First-principles data

transition-state theory on r2SCAN+rVV10 (no better than guessing on published processes) run on bare Ru(0001) versus amorphous Si3N4 with surface densities of 4.3 nm⁻² NH2 and 4.3 nm⁻² NH, initial uptake of bis(2,4-dimethylpentadienyl)ruthenium after the inhibitor (dimethylamino)trimethylsilane (100 Pa; a layer with a one-molecule gap in each cell wherever it stays), precursor partial pressure 10 Pa (remark: this method missed its lab check on sticking probabilities; first steps on ideal surfaces, not a film's selectivity; one patch of a glass that a learned potential made; the slab has a lower form; this approach missed its lab check on selectivity; uptake on Ru(0001) may be too high) finished: log10 of the uptake rate on Ru(0001) over that on Si3N4 (150 °C) = 13.4, log10 of the uptake rate on Ru(0001) over that on Si3N4 (250 °C) = 10.5, log10 of the uptake rate on Ru(0001) over that on Si3N4 (350 °C) = 8.7